* monoclinic W-Pt-Ni compound WPt2Ni2 (110) surface (C2/m), 9.5 Å slab: HSEsol DOS within ~0.2 eV of E_F 0.491 states/eV per atom
* hexagonal Hf4GePN2 (P-6m2), V_P^{0} defect, supercell of 32 atoms: DFT-PBEsol DOS within ~0.4 eV of E_F 0.401 states/eV per atom
* monoclinic Au-Zn-Al compound Au2Zn2Al (P2/c), Ge_Al defect, substituted fraction x = 1/6: DFT-HSE06 substitutional energy 1.03 eV
* trigonal FrK2F3 (francium potassium fluoride) (P-3m1): DFT-PBEsol G_H 14.98 GPa, modulus of elasticity (Hill average) 38.33 GPa, second-order elastic constant C11 48.43 GPa, second-order elastic constant C12 18.41 GPa
* cubic Y-Pd compound YPd7 (Fm-3m): DFT-HSE06 (remark: doubtful) DOS within ~0.4 eV of E_F 0.737 states/eV per atom
* A15 V3Pd: DFT-r2SCAN formation energy per atom -0.14 eV atom⁻¹
* tetragonal V-Ag-Al compound VAgAl2 (P4/mmm): PET-OMat-S (machine-learned potential) mean atomic volume 15.4 Å³ per atom
* ZrAuGaSn (Pmmm): DFT-r2SCAN a-axis lattice constant 4.054 Å, cell parameter along the b axis 4.238 Å, c-axis lattice parameter 4.490 Å
* tetragonal ordered Mg0.25Cd0.25Zn0.5O (I-4m2): DFT-PBEsol incompressibility 165 GPa
* AsSeCl (P3m1): r2SCAN+D3(BJ) calculated VBM–CBM gap 1.33 eV
* monoclinic LiSr2Fe2N3 (lithium strontium iron nitride) (C2/c), In_Fe defect, substituted fraction x = 1/8: B3LYP calculated largest eigenvalue gap in the neighborhood of the Fermi level 1.538 eV, calculated energy of the lowest unoccupied state relative to the highest occupied state 1.538 eV, M_tot per cell 3 Bohr magnetons, largest on-site spin moment 3.052 Bohr magnetons
* tetragonal ScZrSi (scandium zirconium silicide) (P4/nmm), (100)-oriented surface, 12.0 Å slab: MACE-MPA-0 (machine-learned potential) surface formation energy 1.51 J/m2
* monoclinic Sr2CuP2O8 (001) surface (C2/m), 6.3 Å slab: HISS (remark: not the ground state) VBM depth below vacuum 7.86 eV
* trigonal Ta4WC2N3 (P3m1): r2SCAN+SOC DOS within ~0.4 eV of E_F 0.274 states/eV per atom
* BeAs2 (P21/c), neutral As vacancy (site 3 of 4), 48-atom cell, As-rich: DFT (LDA) (remark: doubtful: it includes the strain energy of another functional's geometry) E_form 2.94 eV
* rhombohedral ScBiRu2O6 (scandium bismuth ruthenium oxide) (R3), V_Ru^{0} defect (site 1 of 2), 30-atom supercell, referenced to the pure elements: SevenNet-l3i5 (machine-learned potential) E_form -1.05 eV
* triclinic CrGe2F6 (P-1): r2SCAN+rVV10 (remark: doubtful) conduction-band effective mass 1.21 m_0
* tetragonal ordered Sr0.5Ca0.5NbO3 (I-42m), Bi_Ca defect, substituted fraction x = 1/4: AM05 (remark: doubtful: it includes the strain energy of another functional's geometry) substitutional energy 5.59 eV
* zinc-blende BeS (F-43m), Ru substituting for Be, 1 in 27: SCAN+rVV10 M_tot per cell 2 Bohr magnetons, largest on-site spin moment 1.272 Bohr magnetons
* tetragonal Cd2SnSe4 (cadmium tin selenide) (I-4): r2SCAN+SOC calculated largest eigenvalue gap in the neighborhood of the Fermi level 1.115 eV, calculated energy of the lowest unoccupied state relative to the highest occupied state 1.115 eV
* InGaS3 (P61), Ru substituting for In, 1 in 6: optB88-vdW (remark: doubtful: the moment doesn't fit the electron count, so bands are partly filled on this k-mesh) M_tot per cell 0.624 Bohr magnetons, largest on-site spin moment 0.353 Bohr magnetons
* monoclinic HfVO4 (hafnium vanadium oxide) (P21/c), (001)-oriented surface, 14.6 Å slab: SevenNet-0 (machine-learned potential) surface formation energy 0.89 J/m2
* monoclinic RbAg3Te2 (rubidium silver telluride) (C2/m), (110)-oriented surface, 13.0 Å slab: DFT-PBEsol mean nearest-neighbour (NN) spacing 2.869 Å, separation of the film's two opposite outermost atomic planes 11.94 Å, minimum interatomic distance 2.606 Å
* tetragonal Co-Cu compound Co3Cu (110) surface (P4/mmm), 8.7 Å slab: DFT-r2SCAN DOS within ~0.2 eV of E_F 0.741 states/eV per atom, spin polarization near the Fermi level -59.53 %, largest on-site spin moment 1.998 Bohr magnetons
* SrLaZn2Si2 (P-3m1): DFT-PBEsol incompressibility 67 GPa
* triclinic Cd2CuP2O8 (001) surface (P-1), 19.5 Å slab: DFT-r2SCAN net magnetic moment μ 0.08 μB per atom
* rhombohedral Rh-Cu compound RhCu5 (10-10) surface (R32), 7.6 Å slab: DFT-HSE06 calculated VBM–CBM gap 0.00 eV
* tetragonal Ti-Cu-Sn compound Ti2CuSn (P4/mmm), Ti_Sn^{0} defect, 32-atom supercell, referenced to the pure elements: DFT-PBEsol E_form 1.60 eV
* A15 Cr3Ge, Zn_Cr defect, substituted fraction x = 1/24: DFT-r2SCAN DOS within ~0.4 eV of E_F 0.740 states/eV per atom
* La2PbTiO6 (R3), N substituting for O (site 1 of 2), 1 in 24: WC (remark: doubtful) M_tot per cell 0.264 Bohr magnetons, largest on-site spin moment 0.082 Bohr magnetons
* triclinic Fe-Pd-Ni compound FePdNi3 (001) surface (P-1), 10.7 Å slab: DFT-HSE06 E_vac − E_F 3.85 eV
* tetragonal Ti-Ni compound Ti5Ni3 (110) surface (P4/mmm), 10.5 Å slab: SOGGA DOS within ~0.2 eV of E_F 1.259 states/eV per atom